According to RPBE-D3//r²SCAN+rVV10, O3 adsorbed on low-cristobalite SiO2(101) with a surface F density of 4.9 nm⁻² (coverage 0.61 per nm², intact) (remark: not checked against measurements) has an adsorption energy (negative if bound) of -0.15 eV.
At the HSE06-D3//r²SCAN+rVV10 level, SiHMe3 adsorbed on hydroxylated anatase TiO2(001), with 4.7 terminal OH per nm² (coverage 0.78 per nm², intact) (remark: not checked against measurements; the real surface's reconstruction is left out) shows an adsorption energy (negative if bound) of -0.62 eV.
At the r²SCAN+rVV10 level, N2 adsorbed on TiN(111), with a full layer of O in the places of the next N, and H on one O in three (coverage 1.08 per nm², intact) (remark: not checked against measurements; an idealized termination) shows an adsorption energy (negative if bound) of -0.19 eV.
At the r²SCAN+rVV10 level, tricarbonyl(1,3-cyclohexadiene)ruthenium adsorbed on Si(100)-(2×1), with one Cl on each dimer atom (coverage 0.85 per nm², intact) (remark: not checked against measurements) shows an adsorption energy (negative if bound) of -0.47 eV.